{"formula": "intermetallic PdNi₅", "sg": "P6̄m2, No. 187", "xc": "PBEsol", "magnetic moment [μ_B/atom]": 0.59}
{"formula": "intermetallic Co₂Ni₂Cu (101̄0)", "sg": "P3̄m1, No. 164", "case": "6.4 Å film", "xc": "HSE06", "magnetic moment [μ_B/atom]": 1.15}
{"formula": "platinum nickel oxide (PtNiO₂)", "case": "thin (112̄0)-oriented layer, about 7 Å thick (on the ordered crystal's own axes), with Co for the outermost Ni", "xc": "r²SCAN", "magnetic moment [μ_B/atom]": 0.35}
{"formula": "intermetallic UCuGa (101̄0)", "sg": "P6₃/mmc, No. 194", "case": "4.0 Å film", "xc": "r²SCAN", "magnetic moment [μ_B/atom]": 1.14}
{"formula": "intermetallic Ta₃TiCo₁₂", "sg": "Immm, No. 71", "xc": "PBEsol", "magnetic moment [μ_B/atom]": 0.56}
{"formula": "barium manganese arsenide (BaMn₃As₃)", "sg": "P6₃/m, No. 176", "xc": "HSE06", "magnetic moment [μ_B/atom]": 1.35}
{"formula": "holmium thallium selenide (HoTlSe₂)", "sg": "R3̄m, No. 166", "xc": "PBEsol", "magnetic moment [μ_B/atom]": 0.97}
{"formula": "Y2FeCo3", "sg": "P63/mmc", "xc": "LDA+SOC", "magnetic moment [μ_B/atom]": 0.55}
{"formula": "intermetallic RuRh₂Co₂Al₅ (0 1 0)", "sg": "Cm, No. 8", "case": "4.1 Å film", "xc": "r²SCAN+rVV10", "magnetic moment [μ_B/atom]": 0.31}
{"formula": "La3Mn2Sb3O14", "sg": "R-3m", "xc": "PBEsol", "magnetic moment [μ_B/atom]": 0.45}
{"formula": "intermetallic Mn₂FePdCo₂", "sg": "P4mm, No. 99", "xc": "PBEsol", "magnetic moment [μ_B/atom]": 2.12}
{"formula": "platinum nickel phosphide (Pt₆Ni₅P)", "sg": "Immm, No. 71", "case": "(0 0 1) slab, 17.2 Å film", "xc": "HSE06", "magnetic moment [μ_B/atom]": 0.64}